Simulation summary

amorphous InGaZnO4 (cooled at 3 K/ps), Ga atom (bonded to 5 O at 1.86 to 2.06 Å), defect-free, quenched sample 7 by r2SCAN with semicore states (remark: such values missed their lab check; a learned potential made the glass) -> C_Q(⁷¹Ga) -11.4 MHz